DFT results

PBEsol predicts that orthorhombic Tl2OsCl3Br3 in Fmm2 has a maximum first-shell bond length around osmium of 2.465 angstrom.
PBEsol gives marcasite-type OsP2 (+1% [100] uniaxial strain) a maximum first-shell bond length around osmium of 2.382 angstrom and an average Poisson strain of -0.276 %.